TlAg3O2 [R-3m], at 7.5 GPa; SevenNet-0 (machine-learned potential); cell volume per atom: 18 A^3/atom